Computed values

PBEsol gives NaLi3C4N4 in Pm an energy of mixing from LiCN and NaCN in the Pnma structure of 5.466 meV/atom.